Computed values

Crystal  Space group  Case  Method  Remark  Surface energy γ [J/m²]
(100)-oriented FeCo4Ni8 surface  C2/m, no. 12  7.8 Å slab  r2SCAN  -  2.7
Sr5Ca2  C2/c  (001) surface, 15.9 Å film  PET-OMAD-S (machine-learned potential)  -  0.4
(11-20)-oriented CoPt2Cu2 surface  R3m, no. 160  5.3 Å slab  HSE06  doubtful: it includes the strain energy of another functional's geometry  1.8
(001)-oriented VCr2Pt8 surface  Immm, no. 71  5.8 Å slab  r2SCAN  -  2.0